1. gas-phase dissociation 1-C4F8 → CF3CF2CFCF + F, parent molecule: octafluoro-1-butene: B2GP-PLYP-D3(BJ)//ωB97X-D3(BJ) (remark: not checked against measurements) BDE at 0 K 5.36 eV
2. trisilylamine adsorbed on β-Si3N4(0001) with 6.0 F and 6.0 NH per nm², adsorbed without dissociation, 0.67/nm²: ωB97M-V//r2SCAN+rVV10 (remark: not checked against measurements) ΔE_ads (negative means binding) -0.59 eV
3. amorphous In-Ga-Zn oxide (In:Ga:Zn = 1:1:4), Zn atom (bonded to 4 O; 3.89 Å from the defect) at an O vacancy holding one H (charge -1; as H on metal; the missing O was bonded to 4 Zn; nearest metals Zn at 1.1 Å, Zn at 1.6 Å, Zn at 2.2 Å, Zn at 3.2 Å and Zn at 3.3 Å): DFT (r2SCAN) (remark: not checked against measurements; a learned potential made the glass; metals trap two of the electrons, and in HSE06 such forms are almost never as stable as charge +1; includes a lasting rearrangement of the glass; without the cell's charged background, about 0.2 eV higher per unit of positive charge; with the core hole its sign may differ) initial-state zinc 1s core-electron binding energy minus its mean value in the film without defects -0.08 eV, change in the atom's initial-state Zn 1s binding energy on introducing the defect 0.04 eV
4. OH-terminated amorphous InGaZnO₄ (6.9 OH/nm²), reaction O-H* + O-Sn(NMe2)3* → (O)2Sn(NMe2)2* + HNMe2 (later ligand exchange; following O-H* + Sn(NMe2)4 → O-Sn(NMe2)3* + HNMe2; the grafted Sn is bonded to two O of the surface), cell cross-section 1.16 nm² parallel to the surface: RPBE//r2SCAN+rVV10 (remark: r2SCAN+rVV10 missed its lab check on barriers; one patch of a glass that a learned potential made) barrier height 0.50 eV
5. the gas-phase ion-pair formation e⁻ + Ru(allyl)Br(CO)2 → Ru(allyl)(CO)2⁺ + Br⁻ + e⁻: r2SCAN-D4//ωB97X-D3(BJ) (remark: not checked against measurements) E_th (thermochemical, 0 K) 6.77 eV
6. F-for-O substitution in amorphous In-Zn oxide with 1 In to every 2 Zn, Zn–O bond distances of 1.86, 1.90 and 1.90 Å at this oxygen site before the defect is introduced: HISS (remark: a learned potential made the glass; not checked against measurements; one site in one model) (-1/+1) level's depth below the conduction band minimum -0.93 eV
7. dissociation of MoOClI⁻ into MoOI and Cl⁻ in the gas phase: ωB97M-V//ωB97X-D3(BJ) (remark: not checked against measurements) energy change on dissociation at 0 K 3.21 eV
8. bare Mo(110), surface Mo atom (bonded to 10 Mo, and to S of the adsorbate; level with the adsorbate-free surface's top heavy atom; one of 2 alike) beside intact adsorbed PhSH, coverage 0.89 per nm²: PBEsol ΔSCF on r2SCAN+rVV10 geometries (remark: its lab check passed, but had no case like this; at best metastable, as a reacted form is lower) Fermi-referenced Mo 3d5/2 XPS binding energy calibrated to a single measured peak 227.67 eV, ΔE_B(Mo 3d5/2) relative to the substrate line -0.23 eV
9. SiHN(CH₃)₂* → SiN(CH₃)₂* + H* on the Si-terminated NiSi₂(111) surface: harmonic transition-state theory on optB88-vdW//rev-vdW-DF2 (remark: the same calculation in rev-vdW-DF2 missed its lab check on barriers) log10 of the forward rate constant in s⁻¹ at 200 °C 8.6, log10 of the forward rate constant in s⁻¹ at 300 °C 9.4, log10 of the forward rate constant in s⁻¹ at 400 °C 10.0, log10(k_rev/s⁻¹) at 300 °C, per site at unit coverages 7.8
10. gas-phase dissociative ionization e⁻ + CF3C≡CF → C3F3⁺ + F + 2 e⁻, parent molecule: tetrafluoropropyne: B2GP-PLYP-D3(BJ)//ωB97X-D3(BJ) (remark: this method's mean absolute error is over its lab check's limit) E_th (thermochemical, 0 K) 12.93 eV
11. disordered RuO2 layer on Ru(0001), with 3.8 OH per nm² (a model of ruthenium's native oxide), reaction aniline → NHPh* + H* (by N-H scission), 1.57 nm² cell: r2SCAN+rVV10 (remark: this method missed its lab check on barriers; one patch of a glass that a learned potential made) activation barrier relative to the adsorbed state 1.21 eV, ΔE_TS (vs. separated reactants) -0.68 eV
12. amorphous In-Ga-O with In:Ga = 1:5, O atom (bonded to 3 Ga at 1.85 to 1.94 Å), defect-free, melt-quenched sample 1: HSE06 on r2SCAN geometries (remark: such values missed their lab check; a learned potential made the glass) ¹⁷O quadrupolar coupling constant C_Q 4.85 MHz
13. the gas-phase dissociative ionization e⁻ + SiH2Br → SiH2 + Br⁺ + 2 e⁻: CCSD(T)//ωB97X-D3(BJ) (remark: not checked against measurements) E_th (thermochemical, 0 K) 14.61 eV
14. two hcp ruthenium(0001) electrodes joined by 7 carbon atoms per square nanometre, stack order bottom → top, close-packed rows ∥: DFT-PBEsol (remark: the same calculation in r2SCAN missed its lab check; an idealized interface) work of separation for the easiest cleavage plane 5.20 J/m^2
15. non-crystalline In–Ga–Zn oxide with [In]:[Ga]:[Zn] = 1:2:1, O atom (bonded to 3 In and 1 Ga at 1.89 to 2.47 Å), defect-free, melt-quenched sample 4: r2SCAN with semicore states (remark: such values missed their lab check; a learned potential made the glass; the sign means little, as η is near 1) ¹⁷O quadrupolar coupling constant C_Q 2.93 MHz
16. diamond (carbon), nitrogen at a substitutional site (N_C), lowest-energy configuration for each charge state: DFT (r2SCAN) relaxation volume for q = -1, E_F at the VBM 2.4 Å³, relaxation volume of the defect with charge -1, electron chemical potential at the CBM 1.6 Å³, linear strain dependence of the formation energy under in-plane biaxial tension on (001), defect charge -1, Fermi level pinned at the valence band edge -122 meV/%, dE_f/dε for uniaxial stress ∥ [110] (ε > 0 in tension, q = -1, E_F = E_VBM, min. over orientations) -175 meV/%, maximum strain derivative of the defect formation energy over orientations, uniaxial tension along [110], charge state -1, Fermi level at the VBM 54 meV/%